With rev-vdW-DF2, we obtain for chd adsorbed on Rh(111) precovered with 3.0 PF3 per nm² (1.01 nm² cell, chd: 1,3-cyclohexadiene) a shortest interfacial C–Rh bond, adsorbate C to surface Rh of 2.14 angstrom and a length of the longest C-C bond within the adsorbed species of 1.52 angstrom.